DFT results

formula  space group  case  method  volume [Å³/atom]
In2NP  P3m1, no. 156  biaxially strained by +1.5% in the (0001) plane  LAK  21.6